Simulation summary

| crystal | case | functional | remark | most stable charge state when EF lies at the CBM of a-Si3N4 [e] |
|---|---|---|---|---|
| an N vacancy with added Cl near the interface of SiO2 on Si3N4 | 1.1 Å into the amorphous SiO2 from interface 1 | HSE | one site in one model; shallow levels aren't counted | 0.00 |